compound; space group; system; theory; remark; calculated direct gap E_g,dir [eV]
Ge4STe3; Pm; (010) plane strained biaxially by +4.5%; GW (G₀W₀@PBE); doubtful: the cells may differ in a second way, such as a distortion that only some of them made, so their differences needn't come from the stated change; 0.591
Ba2TiSnO6; P4/mmm; (001) plane strained biaxially by +2.4%; B3LYP; -; 4.425
LaY2AlO6; Pmn21; -; HSE06; -; 5.376
Cu3VSe2S2; Cmm2; (010) plane strained biaxially by +2.4%; PBEsol; -; 1.131